Relaxed structures from a DFT study of In at the Σ7 (111) twist grain boundary in fcc Cu

They can include metastable forms and reference structures, such as a clean host or a free molecule. Learned potentials proposed many of the starting structures, and made any amorphous part.

A periodic cell (Cu272In), relaxed in r2SCAN with the first 42 atoms held:
273
Lattice="10.0342 5.7932 0 -10.0342 5.7932 0 0.9193 1.8469 27.0566" pbc="T T T"
Cu -2.649 2.04 0.041
Cu -4.966 2.892 0.038
Cu 1.723 2.892 0.038
Cu -0.711 3.716 0.015
Cu 5.978 3.716 0.015
Cu -7.898 6.226 0.034
Cu -1.209 6.226 0.034
Cu 5.481 6.226 0.034
Cu -5.994 7.833 0.041
Cu 0.696 7.833 0.041
Cu -1.621 8.685 0.038
Cu 2.634 9.509 0.015
Cu -0.296 1.278 0.087
Cu -3.052 4.601 0.088
Cu 3.637 4.601 0.088
Cu -5.489 5.315 0.107
Cu 1.201 5.315 0.107
Cu 7.89 5.315 0.107
Cu -3.64 7.071 0.087
Cu 3.049 7.071 0.087
Cu 0.293 10.394 0.088
Cu 1.228 2.668 24.914
Cu -2.705 5.989 24.91
Cu 3.984 5.988 24.91
Cu -4.551 7.746 24.891
Cu 2.138 7.746 24.891
Cu 8.828 7.746 24.891
Cu -2.117 8.461 24.914
Cu 4.572 8.461 24.914
Cu 0.64 11.782 24.91
Cu 3.565 3.552 24.982
Cu -0.69 4.374 24.962
Cu -5.063 5.232 24.956
Cu 1.626 5.232 24.956
Cu -6.964 6.836 24.963
Cu -0.274 6.836 24.963
Cu 6.415 6.836 24.963
Cu 0.22 9.345 24.982
Cu 6.91 9.345 24.982
Cu -4.034 10.167 24.962
Cu 2.655 10.167 24.962
Cu -1.718 11.024 24.956
Cu 2.635 1.782 2.119
Cu 0.253 2.627 2.11
Cu -2.136 3.43 2.104
Cu 4.553 3.43 2.107
Cu -4.518 4.261 2.13
Cu 2.171 4.261 2.133
Cu -6.937 5.094 2.113
Cu -0.247 5.092 2.112
Cu 6.441 5.092 2.111
Cu -9.313 5.939 2.128
Cu -2.623 5.938 2.126
Cu 4.066 5.937 2.128
Cu -5.02 6.745 2.131
Cu 1.671 6.745 2.13
Cu 8.359 6.746 2.13
Cu -0.709 7.575 2.116
Cu 5.979 7.575 2.115
Cu -3.092 8.42 2.108
Cu 3.598 8.421 2.108
Cu 1.209 9.225 2.104
Cu -1.174 10.055 2.13
Cu 1.204 1.508 4.182
Cu -1.182 2.329 4.177
Cu -3.569 3.152 4.175
Cu 3.119 3.153 4.183
Cu -5.962 3.99 4.176
Cu 0.727 3.988 4.18
Cu -1.665 4.81 4.173
Cu 5.021 4.809 4.174
Cu -4.05 5.639 4.183
Cu 2.638 5.64 4.187
Cu 9.326 5.642 4.184
Cu -6.444 6.466 4.183
Cu 0.247 6.465 4.178
Cu 6.933 6.464 4.176
Cu -2.14 7.3 4.174
Cu 4.548 7.301 4.175
Cu -4.528 8.122 4.176
Cu 2.163 8.126 4.173
Cu -0.225 8.948 4.175
Cu -2.621 9.781 4.174
Cu 1.679 10.606 4.173
Cu -0.229 1.221 6.243
Cu 1.682 2.875 6.245
Cu -0.707 3.703 6.239
Cu -3.096 4.523 6.233
Cu 3.592 4.527 6.244
Cu -5.48 5.36 6.243
Cu 1.206 5.359 6.245
Cu 7.892 5.357 6.236
Cu -7.875 6.187 6.24
Cu -1.185 6.184 6.231
Cu 5.499 6.186 6.23
Cu -3.572 7.013 6.236
Cu 3.115 7.018 6.236
Cu -5.961 7.839 6.247
Cu 0.729 7.842 6.233
Cu 7.416 7.835 6.236
Cu -1.663 8.669 6.23
Cu 5.027 8.67 6.234
Cu -4.055 9.496 6.235
Cu 2.641 9.502 6.232
Cu 0.249 10.324 6.235
Cu 0.243 2.595 8.307
Cu -2.144 3.406 8.296
Cu 4.548 3.419 8.312
Cu -4.527 4.242 8.299
Cu 2.158 4.244 8.309
Cu -6.907 5.085 8.298
Cu -0.227 5.077 8.3
Cu 6.452 5.085 8.286
Cu -2.62 5.89 8.279
Cu 4.064 5.907 8.292
Cu -4.996 6.736 8.312
Cu 1.685 6.738 8.301
Cu 8.373 6.725 8.305
Cu -7.394 7.558 8.308
Cu -0.704 7.556 8.286
Cu 5.979 7.557 8.293
Cu -3.1 8.388 8.291
Cu 3.592 8.396 8.294
Cu 1.214 9.22 8.288
Cu -1.185 10.039 8.288
Cu 0.727 11.697 8.299
Cu -1.66 4.763 10.333
Cu 5.017 4.811 10.348
Cu -2.157 7.239 10.306
Cu 4.532 7.29 10.342
Cu -0.195 8.931 10.326
Cu -2.642 9.791 10.321
Cu 1.713 10.601 10.346
Cu 1.196 1.491 10.356
Cu -1.193 2.303 10.377
Cu -3.585 3.117 10.369
Cu 3.109 3.127 10.38
Cu 0.724 3.968 10.374
Cu -4.049 5.596 10.359
Cu 2.632 5.613 10.355
Cu -6.412 6.462 10.373
Cu 0.269 6.452 10.362
Cu 6.941 6.46 10.361
Cu -4.526 8.115 10.398
Cu 2.166 8.118 10.372
Cu 4.077 9.766 10.363
Cu -0.703 11.398 10.362
Cu -1.156 6.099 12.346
Cu -0.676 3.668 12.448
Cu -3.045 4.451 12.405
Cu 3.618 4.486 12.403
Cu -7.847 6.244 12.381
Cu 5.49 6.252 12.377
Cu -3.666 6.876 12.445
Cu 3.088 6.939 12.399
Cu 9.774 6.949 12.403
Cu 4.98 8.659 12.449
Cu 0.384 10.323 12.409
Cu 1.637 2.861 12.456
Cu -5.489 5.311 12.459
Cu 1.232 5.314 12.466
Cu 7.877 5.406 12.466
Cu -5.968 7.848 12.484
Cu 0.791 7.81 12.485
Cu 7.411 7.843 12.479
In -1.7 8.64 12.51
Cu 2.678 9.491 12.451
Cu -4.104 9.573 12.457
Cu 0.252 1.652 14.645
Cu 2.62 2.4 14.605
Cu -1.751 3.28 14.591
Cu 0.68 4.084 14.571
Cu -3.664 4.978 14.628
Cu 3.03 4.961 14.637
Cu -5.519 6.584 14.589
Cu 1.193 6.576 14.608
Cu 7.869 6.608 14.612
Cu 3.606 7.447 14.642
Cu 5.972 8.209 14.601
Cu 1.61 9.05 14.6
Cu -5.101 9.053 14.605
Cu -2.69 9.915 14.649
Cu 4.032 9.876 14.576
Cu -0.329 10.753 14.64
Cu -1.238 5.708 14.675
Cu 5.446 5.702 14.665
Cu -3.102 7.444 14.702
Cu 2.095 11.475 14.659
Cu -0.678 8.182 14.767
Cu -0.277 3.01 16.67
Cu 2.115 3.811 16.665
Cu -2.196 4.645 16.696
Cu 4.502 4.639 16.697
Cu -6.474 5.469 16.672
Cu 0.225 5.476 16.68
Cu 6.907 5.489 16.7
Cu -4.098 6.308 16.701
Cu 2.615 6.31 16.693
Cu 9.289 6.316 16.692
Cu -8.387 7.123 16.691
Cu -1.701 7.119 16.747
Cu 4.998 7.132 16.695
Cu -6.003 7.949 16.682
Cu 0.719 7.947 16.733
Cu 7.379 7.966 16.685
Cu -3.624 8.801 16.707
Cu 3.079 8.799 16.678
Cu -1.234 9.615 16.717
Cu 5.461 9.608 16.667
Cu 1.147 10.427 16.695
Cu 1.166 2.719 18.74
Cu 3.554 3.54 18.748
Cu -0.744 4.376 18.746
Cu -5.046 5.197 18.747
Cu 1.652 5.199 18.744
Cu -6.956 6.85 18.747
Cu 8.813 7.69 18.746
Cu 4.514 8.513 18.747
Cu 2.599 10.164 18.747
Cu -3.138 3.544 18.752
Cu 5.948 4.377 18.761
Cu -2.661 6.022 18.77
Cu 4.042 6.026 18.756
Cu -0.26 6.85 18.772
Cu 6.426 6.86 18.758
Cu -4.569 7.684 18.756
Cu 2.137 7.682 18.763
Cu -2.18 8.512 18.773
Cu 0.211 9.334 18.77
Cu -1.696 10.999 18.763
Cu 0.689 11.819 18.752
Cu -1.699 3.268 20.813
Cu 0.695 4.1 20.808
Cu -3.611 4.922 20.822
Cu 3.084 4.921 20.815
Cu -1.221 5.745 20.821
Cu 5.471 5.748 20.82
Cu -5.526 6.58 20.812
Cu 1.169 6.579 20.818
Cu 7.856 6.586 20.817
Cu -3.135 7.406 20.818
Cu 3.563 7.405 20.813
Cu 10.247 7.408 20.805
Cu -7.437 8.234 20.813
Cu -0.746 8.234 20.83
Cu 5.943 8.237 20.82
Cu -5.045 9.06 20.817
Cu 1.648 9.058 20.82
Cu -2.649 9.895 20.823
Cu 4.038 9.892 20.812
Cu -0.261 10.717 20.824
Cu 2.123 11.539 20.813
Cu -0.248 3.001 22.862
Cu 2.133 3.83 22.888
Cu -2.167 4.633 22.888
Cu 4.523 4.633 22.888
Cu 0.216 5.477 22.88
Cu 6.906 5.48 22.882
Cu -4.096 6.308 22.868
Cu 2.598 6.307 22.867
Cu -8.388 7.117 22.867
Cu -1.699 7.115 22.874
Cu 4.993 7.117 22.872
Cu -6.012 7.961 22.883
Cu 0.679 7.96 22.887
Cu 7.368 7.963 22.885
Cu -3.594 8.794 22.867
Cu 3.097 8.792 22.866
Cu -1.21 9.624 22.895
Cu 5.477 9.624 22.891
Cu 1.18 10.426 22.889
Cu 3.559 11.272 22.878
Cu -0.748 12.103 22.867

A periodic cell (Cu272In), relaxed in r2SCAN with the first 42 atoms held:
273
Lattice="10.0342 5.7932 0 -10.0342 5.7932 0 0.9193 1.8469 27.0566" pbc="T T T"
Cu -2.649 2.04 0.041
Cu -4.966 2.892 0.038
Cu 1.723 2.892 0.038
Cu -0.711 3.716 0.015
Cu 5.978 3.716 0.015
Cu -7.898 6.226 0.034
Cu -1.209 6.226 0.034
Cu 5.481 6.226 0.034
Cu -5.994 7.833 0.041
Cu 0.696 7.833 0.041
Cu -1.621 8.685 0.038
Cu 2.634 9.509 0.015
Cu -0.296 1.278 0.087
Cu -3.052 4.601 0.088
Cu 3.637 4.601 0.088
Cu -5.489 5.315 0.107
Cu 1.201 5.315 0.107
Cu 7.89 5.315 0.107
Cu -3.64 7.071 0.087
Cu 3.049 7.071 0.087
Cu 0.293 10.394 0.088
Cu 1.228 2.668 24.914
Cu -2.705 5.989 24.91
Cu 3.984 5.988 24.91
Cu -4.551 7.746 24.891
Cu 2.138 7.746 24.891
Cu 8.828 7.746 24.891
Cu -2.117 8.461 24.914
Cu 4.572 8.461 24.914
Cu 0.64 11.782 24.91
Cu 3.565 3.552 24.982
Cu -0.69 4.374 24.962
Cu -5.063 5.232 24.956
Cu 1.626 5.232 24.956
Cu -6.964 6.836 24.963
Cu -0.274 6.836 24.963
Cu 6.415 6.836 24.963
Cu 0.22 9.345 24.982
Cu 6.91 9.345 24.982
Cu -4.034 10.167 24.962
Cu 2.655 10.167 24.962
Cu -1.718 11.024 24.956
Cu 2.635 1.784 2.118
Cu 0.253 2.629 2.108
Cu -2.136 3.432 2.104
Cu 4.552 3.432 2.107
Cu -4.519 4.264 2.131
Cu 2.17 4.262 2.132
Cu -6.938 5.096 2.112
Cu -0.248 5.094 2.111
Cu 6.44 5.094 2.112
Cu -9.314 5.94 2.127
Cu -2.625 5.94 2.127
Cu 4.065 5.94 2.128
Cu -5.02 6.748 2.131
Cu 1.67 6.747 2.129
Cu 8.358 6.747 2.129
Cu -0.711 7.577 2.116
Cu 5.979 7.578 2.116
Cu -3.094 8.422 2.108
Cu 3.598 8.424 2.107
Cu 1.208 9.226 2.104
Cu -1.176 10.056 2.13
Cu 1.203 1.51 4.179
Cu -1.184 2.332 4.171
Cu -3.571 3.16 4.175
Cu 3.118 3.158 4.182
Cu -5.965 3.994 4.176
Cu 0.725 3.99 4.176
Cu -1.668 4.814 4.172
Cu 5.02 4.814 4.177
Cu -4.054 5.646 4.186
Cu 2.637 5.644 4.184
Cu 9.323 5.644 4.182
Cu -6.446 6.47 4.183
Cu 0.243 6.468 4.175
Cu 6.93 6.469 4.176
Cu -2.144 7.304 4.177
Cu 4.547 7.306 4.176
Cu -4.53 8.127 4.179
Cu 2.161 8.129 4.171
Cu -0.229 8.951 4.175
Cu -2.623 9.784 4.176
Cu 1.676 10.61 4.174
Cu -0.232 1.225 6.236
Cu 1.68 2.88 6.242
Cu -0.71 3.705 6.23
Cu -3.097 4.537 6.237
Cu 3.588 4.534 6.244
Cu -5.487 5.366 6.245
Cu 1.203 5.362 6.236
Cu 7.886 5.365 6.235
Cu -7.878 6.191 6.24
Cu -1.188 6.19 6.231
Cu 5.498 6.192 6.235
Cu -3.577 7.022 6.244
Cu 3.114 7.023 6.234
Cu -5.965 7.846 6.247
Cu 0.724 7.846 6.23
Cu 7.414 7.845 6.23
Cu -1.669 8.675 6.235
Cu 5.027 8.679 6.233
Cu -4.059 9.503 6.242
Cu 2.635 9.506 6.233
Cu 0.242 10.328 6.233
Cu 0.241 2.598 8.299
Cu -2.148 3.424 8.29
Cu 4.539 3.429 8.313
Cu 2.153 4.249 8.306
Cu -4.527 4.257 8.302
Cu -6.916 5.087 8.303
Cu -0.233 5.073 8.283
Cu 6.452 5.089 8.301
Cu -2.619 5.915 8.294
Cu 4.063 5.913 8.295
Cu -5.005 6.743 8.313
Cu 1.682 6.739 8.29
Cu 8.367 6.743 8.291
Cu -7.4 7.562 8.31
Cu -0.713 7.566 8.286
Cu 5.982 7.566 8.29
Cu -3.106 8.402 8.306
Cu 3.598 8.403 8.286
Cu 1.199 9.223 8.289
Cu -1.2 10.054 8.287
Cu 0.722 11.701 8.293
Cu -1.671 4.788 10.334
Cu 0.239 6.425 10.319
Cu 4.554 7.292 10.337
Cu 2.192 8.126 10.327
Cu -0.263 8.964 10.324
Cu 1.695 10.603 10.349
Cu -0.718 11.43 10.34
Cu 1.187 1.494 10.353
Cu -1.201 2.33 10.364
Cu -3.584 3.131 10.364
Cu 3.1 3.131 10.385
Cu 0.717 3.966 10.37
Cu 5.024 4.811 10.358
Cu -4.047 5.621 10.361
Cu 2.631 5.61 10.355
Cu -6.423 6.461 10.379
Cu 6.952 6.465 10.359
Cu -2.161 7.301 10.352
Cu -4.542 8.129 10.387
Cu -2.632 9.782 10.373
Cu 4.08 9.777 10.37
Cu -0.693 3.717 12.445
Cu -3.071 4.458 12.401
Cu 3.661 4.467 12.416
Cu -1.281 6.161 12.358
Cu 5.544 6.227 12.377
Cu -7.867 6.263 12.388
Cu 3.173 6.906 12.385
Cu -3.646 6.955 12.412
Cu 9.744 6.997 12.394
Cu 4.977 8.659 12.449
Cu 0.294 10.399 12.382
Cu 1.63 2.86 12.458
Cu -5.46 5.338 12.466
Cu 1.255 5.27 12.487
Cu 7.914 5.337 12.457
Cu -5.968 7.842 12.485
In 0.72 7.838 12.515
Cu 7.41 7.841 12.47
Cu -1.782 8.664 12.488
Cu -4.044 9.521 12.456
Cu 2.689 9.581 12.477
Cu 0.266 1.624 14.645
Cu 2.631 2.391 14.604
Cu -1.744 3.253 14.585
Cu 0.682 4.053 14.587
Cu 3.032 4.947 14.644
Cu -3.646 4.964 14.634
Cu -5.504 6.579 14.596
Cu 7.874 6.581 14.587
Cu 5.974 8.185 14.595
Cu -5.087 9.043 14.595
Cu -2.666 9.882 14.583
Cu 4.055 9.869 14.585
Cu -0.315 10.739 14.648
Cu -1.22 5.685 14.674
Cu 5.445 5.682 14.661
Cu 1.185 6.535 14.711
Cu -3.081 7.435 14.651
Cu 3.599 7.435 14.655
Cu -0.745 8.211 14.7
Cu 1.633 9.066 14.686
Cu 2.118 11.471 14.666
Cu -0.274 2.989 16.675
Cu 2.12 3.802 16.674
Cu -2.188 4.625 16.696
Cu 4.507 4.626 16.696
Cu 0.219 5.448 16.714
Cu -6.462 5.46 16.679
Cu 6.915 5.467 16.676
Cu -4.085 6.301 16.689
Cu 2.621 6.3 16.72
Cu 9.293 6.307 16.692
Cu -8.378 7.119 16.695
Cu -1.695 7.106 16.721
Cu 5.005 7.116 16.696
Cu -5.995 7.943 16.68
Cu 0.695 7.944 16.734
Cu 7.383 7.943 16.676
Cu -3.611 8.788 16.676
Cu 3.087 8.787 16.701
Cu -1.23 9.606 16.701
Cu 5.471 9.592 16.67
Cu 1.154 10.434 16.72
Cu 1.169 2.712 18.744
Cu 3.558 3.532 18.75
Cu 5.954 4.364 18.748
Cu -5.038 5.188 18.745
Cu -6.95 6.844 18.75
Cu -4.562 7.676 18.745
Cu 8.814 7.679 18.748
Cu -3.133 3.53 18.752
Cu -0.743 4.36 18.758
Cu 1.655 5.19 18.76
Cu -2.655 6.013 18.76
Cu 4.047 6.016 18.762
Cu -0.262 6.841 18.774
Cu 6.432 6.845 18.751
Cu 2.132 7.677 18.77
Cu -2.175 8.502 18.756
Cu 4.519 8.501 18.751
Cu 0.211 9.33 18.773
Cu 2.605 10.159 18.758
Cu -1.693 10.989 18.754
Cu 0.692 11.818 18.76
Cu -1.699 3.259 20.818
Cu 0.697 4.093 20.815
Cu -3.607 4.914 20.819
Cu 3.087 4.915 20.821
Cu -1.221 5.738 20.823
Cu 5.475 5.739 20.817
Cu -5.521 6.574 20.809
Cu 1.169 6.574 20.823
Cu 7.858 6.576 20.815
Cu -3.131 7.399 20.81
Cu 3.563 7.399 20.815
Cu 10.248 7.404 20.809
Cu -7.434 8.229 20.814
Cu -0.745 8.229 20.828
Cu 5.946 8.227 20.819
Cu -5.04 9.053 20.812
Cu 1.649 9.055 20.826
Cu -2.646 9.887 20.814
Cu 4.043 9.886 20.814
Cu -0.26 10.713 20.824
Cu 2.126 11.536 20.817
Cu -0.247 2.998 22.865
Cu 2.135 3.827 22.891
Cu -2.166 4.629 22.89
Cu 4.526 4.629 22.888
Cu 0.215 5.475 22.882
Cu 6.907 5.475 22.88
Cu -4.093 6.304 22.865
Cu 2.598 6.304 22.869
Cu -8.386 7.115 22.869
Cu -1.699 7.113 22.873
Cu 4.994 7.112 22.872
Cu -6.01 7.958 22.882
Cu 0.679 7.958 22.889
Cu 7.369 7.958 22.885
Cu -3.592 8.79 22.864
Cu 3.099 8.79 22.867
Cu -1.209 9.621 22.893
Cu 5.48 9.62 22.891
Cu 1.18 10.425 22.891
Cu 3.561 11.269 22.878
Cu -0.747 12.1 22.867

A periodic cell (Cu272In), relaxed in r2SCAN with the first 42 atoms held:
273
Lattice="10.0342 5.7932 0 -10.0342 5.7932 0 0.9193 1.8469 27.0566" pbc="T T T"
Cu -2.649 2.04 0.041
Cu -4.966 2.892 0.038
Cu 1.723 2.892 0.038
Cu -0.711 3.716 0.015
Cu 5.978 3.716 0.015
Cu -7.898 6.226 0.034
Cu -1.209 6.226 0.034
Cu 5.481 6.226 0.034
Cu -5.994 7.833 0.041
Cu 0.696 7.833 0.041
Cu -1.621 8.685 0.038
Cu 2.634 9.509 0.015
Cu -0.296 1.278 0.087
Cu -3.052 4.601 0.088
Cu 3.637 4.601 0.088
Cu -5.489 5.315 0.107
Cu 1.201 5.315 0.107
Cu 7.89 5.315 0.107
Cu -3.64 7.071 0.087
Cu 3.049 7.071 0.087
Cu 0.293 10.394 0.088
Cu 1.228 2.668 24.914
Cu -2.705 5.989 24.91
Cu 3.984 5.988 24.91
Cu -4.551 7.746 24.891
Cu 2.138 7.746 24.891
Cu 8.828 7.746 24.891
Cu -2.117 8.461 24.914
Cu 4.572 8.461 24.914
Cu 0.64 11.782 24.91
Cu 3.565 3.552 24.982
Cu -0.69 4.374 24.962
Cu -5.063 5.232 24.956
Cu 1.626 5.232 24.956
Cu -6.964 6.836 24.963
Cu -0.274 6.836 24.963
Cu 6.415 6.836 24.963
Cu 0.22 9.345 24.982
Cu 6.91 9.345 24.982
Cu -4.034 10.167 24.962
Cu 2.655 10.167 24.962
Cu -1.718 11.024 24.956
Cu 2.632 1.785 2.116
Cu 0.25 2.63 2.108
Cu -2.138 3.434 2.105
Cu 4.552 3.433 2.106
Cu -4.52 4.264 2.13
Cu 2.169 4.263 2.131
Cu -6.94 5.096 2.11
Cu -0.249 5.096 2.111
Cu 6.44 5.095 2.113
Cu -9.316 5.941 2.127
Cu -2.625 5.942 2.127
Cu 4.064 5.94 2.127
Cu -5.021 6.749 2.129
Cu 1.669 6.747 2.129
Cu 8.357 6.748 2.131
Cu -0.711 7.578 2.117
Cu 5.979 7.577 2.116
Cu -3.093 8.424 2.109
Cu 3.596 8.423 2.107
Cu 1.206 9.226 2.105
Cu -1.176 10.057 2.133
Cu 1.198 1.513 4.176
Cu -1.187 2.336 4.175
Cu -3.573 3.16 4.176
Cu 3.115 3.158 4.178
Cu -5.967 3.993 4.172
Cu 0.722 3.993 4.176
Cu -1.669 4.818 4.173
Cu 5.019 4.815 4.176
Cu -4.055 5.647 4.181
Cu 2.634 5.643 4.183
Cu 9.322 5.646 4.186
Cu -6.449 6.471 4.176
Cu 0.242 6.47 4.178
Cu 6.931 6.47 4.181
Cu -2.144 7.306 4.179
Cu 4.545 7.304 4.175
Cu -4.531 8.129 4.176
Cu 2.158 8.128 4.172
Cu -0.229 8.952 4.179
Cu -2.623 9.786 4.18
Cu 1.673 10.61 4.171
Cu -0.237 1.231 6.239
Cu 1.674 2.883 6.237
Cu -0.713 3.712 6.236
Cu -3.099 4.538 6.233
Cu 3.586 4.533 6.239
Cu -5.49 5.367 6.231
Cu 1.199 5.364 6.239
Cu 7.887 5.366 6.245
Cu -7.884 6.195 6.23
Cu -1.188 6.194 6.236
Cu 5.497 6.191 6.236
Cu -3.577 7.023 6.237
Cu 3.11 7.019 6.232
Cu -5.969 7.847 6.237
Cu 0.722 7.847 6.238
Cu 7.41 7.848 6.239
Cu -1.668 8.677 6.242
Cu 5.021 8.675 6.229
Cu -4.059 9.504 6.241
Cu 2.63 9.505 6.227
Cu 0.241 10.331 6.238
Cu 0.236 2.608 8.302
Cu -2.146 3.431 8.299
Cu 4.538 3.427 8.306
Cu -4.533 4.255 8.281
Cu 2.15 4.252 8.302
Cu -6.926 5.091 8.278
Cu -0.232 5.087 8.301
Cu 6.454 5.088 8.303
Cu -2.618 5.915 8.289
Cu 4.06 5.907 8.291
Cu -5.01 6.743 8.293
Cu 1.676 6.736 8.297
Cu 8.364 6.745 8.307
Cu -7.408 7.571 8.294
Cu -0.711 7.567 8.303
Cu 5.974 7.565 8.293
Cu -3.107 8.399 8.303
Cu 3.58 8.395 8.279
Cu 1.193 9.224 8.293
Cu -1.193 10.048 8.305
Cu 0.714 11.712 8.29
Cu -3.577 3.139 10.349
Cu -4.043 5.624 10.329
Cu -6.443 6.475 10.338
Cu 4.525 7.284 10.329
Cu 2.139 8.11 10.345
Cu 4.064 9.774 10.315
Cu 1.674 10.611 10.328
Cu 1.183 1.505 10.353
Cu -1.193 2.331 10.38
Cu 3.097 3.143 10.375
Cu 0.718 3.981 10.374
Cu -1.658 4.809 10.354
Cu 5.026 4.806 10.355
Cu 2.629 5.616 10.356
Cu 0.253 6.457 10.372
Cu 6.943 6.465 10.369
Cu -2.155 7.298 10.353
Cu -4.545 8.123 10.375
Cu -0.241 8.931 10.373
Cu -2.627 9.775 10.369
Cu -0.716 11.415 10.358
Cu -5.471 5.378 12.342
Cu 2.62 9.492 12.342
Cu -3.056 4.485 12.397
Cu 3.645 4.505 12.407
Cu -7.871 6.23 12.374
Cu -1.205 6.233 12.387
Cu 5.502 6.241 12.382
Cu 9.765 6.949 12.407
Cu -3.625 6.967 12.399
Cu 3.062 6.97 12.393
Cu 5.003 8.649 12.36
Cu -1.718 8.668 12.449
Cu -4.035 9.52 12.446
Cu 0.294 10.279 12.4
Cu 1.626 2.87 12.458
Cu -0.69 3.724 12.455
Cu 1.217 5.332 12.462
Cu 7.906 5.334 12.453
Cu 0.704 7.828 12.464
Cu 7.426 7.843 12.464
Cu -5.981 7.864 12.46
In 4.036 9.868 14.53
Cu 2.626 2.397 14.605
Cu -1.74 3.257 14.593
Cu 0.691 4.073 14.578
Cu 3.021 4.913 14.647
Cu -5.464 6.642 14.565
Cu 1.19 6.572 14.593
Cu 7.887 6.572 14.584
Cu -3.062 7.453 14.638
Cu 6.008 8.119 14.569
Cu -0.724 8.179 14.594
Cu 1.539 9.042 14.556
Cu -5.085 9.055 14.585
Cu -2.65 9.868 14.563
Cu -0.333 10.748 14.629
Cu 0.239 1.667 14.651
Cu -3.552 5.008 14.657
Cu 5.471 5.65 14.659
Cu -1.187 5.687 14.673
Cu 3.6 7.31 14.673
Cu 2.024 11.544 14.685
Cu -0.268 3 16.685
Cu 2.117 3.799 16.685
Cu -2.165 4.631 16.712
Cu 4.504 4.635 16.697
Cu -6.477 5.499 16.727
Cu 0.234 5.458 16.691
Cu 6.927 5.463 16.67
Cu -4.084 6.313 16.694
Cu 2.598 6.284 16.711
Cu 9.305 6.299 16.687
Cu -8.387 7.134 16.714
Cu -1.692 7.113 16.695
Cu 5.013 7.113 16.701
Cu 0.687 7.934 16.678
Cu 7.399 7.94 16.678
Cu -5.997 7.958 16.681
Cu -3.616 8.795 16.666
Cu 3.056 8.753 16.727
Cu -1.224 9.588 16.662
Cu 5.509 9.591 16.722
Cu 1.157 10.413 16.697
Cu 5.952 4.369 18.743
Cu 6.436 6.845 18.75
Cu -4.563 7.682 18.745
Cu 8.824 7.673 18.748
Cu -2.177 8.503 18.739
Cu 0.212 9.322 18.748
Cu -1.687 10.982 18.74
Cu 1.17 2.714 18.76
Cu -3.119 3.528 18.767
Cu 3.558 3.54 18.755
Cu -0.735 4.364 18.762
Cu -5.034 5.194 18.762
Cu 1.651 5.189 18.762
Cu -2.653 6.017 18.757
Cu 4.041 6.023 18.759
Cu -0.265 6.842 18.753
Cu -6.949 6.857 18.768
Cu 2.118 7.67 18.765
Cu 4.518 8.502 18.763
Cu 2.606 10.158 18.764
Cu 0.699 11.809 18.756
Cu -1.692 3.256 20.822
Cu 0.698 4.094 20.822
Cu -3.603 4.915 20.824
Cu 3.086 4.919 20.823
Cu -1.22 5.74 20.819
Cu 5.473 5.741 20.814
Cu -5.519 6.578 20.818
Cu 1.164 6.575 20.82
Cu 7.86 6.573 20.81
Cu -3.13 7.401 20.806
Cu 3.559 7.401 20.816
Cu 10.252 7.399 20.812
Cu -7.431 8.234 20.824
Cu -0.746 8.229 20.814
Cu 5.948 8.226 20.823
Cu -5.04 9.056 20.813
Cu 1.646 9.054 20.821
Cu -2.646 9.887 20.807
Cu 4.044 9.887 20.823
Cu -0.259 10.709 20.815
Cu 2.129 11.535 20.822
Cu -0.245 2.996 22.867
Cu 2.136 3.829 22.894
Cu -2.163 4.629 22.89
Cu 4.526 4.631 22.887
Cu 0.215 5.476 22.882
Cu 6.907 5.475 22.877
Cu -4.09 6.306 22.867
Cu 2.596 6.306 22.868
Cu -8.385 7.115 22.872
Cu -1.697 7.115 22.869
Cu 4.993 7.113 22.872
Cu -6.008 7.96 22.885
Cu 0.678 7.959 22.885
Cu 7.37 7.956 22.885
Cu -3.591 8.791 22.862
Cu 3.098 8.791 22.868
Cu -1.21 9.621 22.888
Cu 5.481 9.62 22.894
Cu 1.18 10.425 22.889
Cu 3.562 11.27 22.882
Cu -0.747 12.098 22.865
